PBE+D3(BJ) gives trigonal Te (ε_[11-20] = +0.8%, uniaxial) an E(ε) − E(0) of 0.181 meV per atom and a uniaxial stress σ (positive in tension) of 0.238 GPa. MACE-MPA-0 (machine-learned potential) gives BaSrZrSnO6 (space group F-43m) (-0.8% (001) biaxial strain) an E(ε) − E(0) of 1.853 meV per atom and a mean in-plane normal stress in the tension-positive convention of -2.579 GPa. PET-OMAD-S (machine-learned potential) gives HfZrNbN3 (space group P3m1) (ε_[0001] = +1.5%, uniaxial) an E(ε) − E(0) of 2.003 meV per atom and a uniaxial stress σ (positive in tension) of 3.683 GPa. PBEsol gives Na5H7Se4O18 (space group P-1) (+2.4% (010) biaxial strain, out-of-plane dimension fixed) an E(ε) − E(0) of 2.041 meV per atom and a mean in-plane normal stress in the tension-positive convention of 1.481 GPa.